Simulation summary

At the HISS level, O interstitial near the amorphous SiO2/amorphous InGaZnO4 interface (5.1 Å into the amorphous InGaZnO4 from interface 1, bonded to 1 O at charge +2, bonded to 1 Ga + 1 In + 1 Zn at charge 0, Fermi level at the VBM of amorphous InGaZnO4, against O2 molecules) (remark: one site in one model; the defect moves or rebonds away from this site; not checked against measurements) shows an E_f (q = 0) of 1.16 eV.

At the HSE level, N at the O position next to Ga at the Zr position (N_{O}–Ga_{Zr}) in m-ZrO2 (charge +1, spin 1/2, on the O site with 3 Zr at a mean 2.09 Å, about C1 symmetry, nucleus: O with 1 N at 1.38 Å and 3 Zr at 2.18 to 2.38 Å, 1.38 Å from the atom with the most spin) (remark: this charge is never the stable one) shows a p contribution to the site's PAW-sphere spin magnetisation of 0.110 electrons.

At the HISS level, an O vacancy near the interface of Al2O3 on As-terminated GaAs(001) (2.5 Å into the amorphous Al2O3 from interface 1, the upper As-terminated (001) face of GaAs against Al2O3, at a site bonded to 3 Al) (remark: one site in one model; shallow levels aren't counted) shows a stable charge state q for E_F anywhere in the GaAs band gap of 0.00 e.

At the ωB97M-V/C-PCM//B3LYP-D4 level, the wet-etch step cleaving the Si-H bond of Si(GeH3)3-H (SiGe cluster model) with HF2⁻ and NH4⁺ in water (associative mechanism, 3 additional explicit waters, preformed etchant complex at 1 mol/L) (remark: this method missed its lab check) shows a Gibbs free energy of the reactant complex relative to the separated reactants at 25 °C of 41.1 kJ/mol, a free energy of the adduct intermediate relative to the isolated reactants at 25 °C of 68.1 kJ/mol, a ΔG(TS2, Si–H cleavage + H transfer) vs. separated reactants at 25 °C of 95.0 kJ/mol and a product-complex free energy at 25 °C, referenced to the free reactants of -29.8 kJ/mol.